Computed values

a hexagonal BN(0001)/cubic BAs(111)B stack was studied in r2SCAN+rVV10, where its interface dipole equals -0.410 eV.